EuAg2SiS4 (space group I222) by r2SCAN => energy above the ground-state hull 0.0 meV/atom, cohesion energy 4.05 eV per atom, mass per unit volume 5.03 g/cm^3